monoclinic zirconium(IV) oxide [P2_1/c], tantalum–silicon defect pair (TaZr–SiZr), charge 0, spin 1/2, about C1 symmetry, nucleus: Zr with 7 O at 2.04 to 2.28 Å, 3.47 Å from the atom with the most spin | DD-PBE0 on HSE06 geometries (remark: hardly checked against measurements for such a metal; this charge is never the stable one; the isotropic part lacks core polarization) | ⁹¹Zr anisotropic hyperfine coupling constant b (A∥ = a + 2b): -1.28 MHz